MoRh3Zn2 (space group P4/mmm) / GGA-PBEsol / incompressibility: 226 GPa
B2Fe2Ni (space group P4/mbm), Pt at the Ni position, 1 in 8 / HSE06 hybrid DFT (remark: doubtful: it includes the strain energy of another functional's geometry) / ΔE_sub: 0.3 eV
BiGaHRb (space group P3m1) / r2SCAN meta-GGA / a: 4.514 Å / unit cell dimension c: 6.309 Å
Ti3VC2P2 (space group P3m1), (11-20) surface, 7.8 Å film / r2SCAN meta-GGA / density of electronic states g(E) within roughly 0.2 eV on either side of the Fermi level: 0.422 states/eV per atom